[MACE-MPA-0 (machine-learned potential)] Sc2TaNbO8 (Cmmm), (010) surface, 6.9 Å film: E_surf = 0.40 J/m²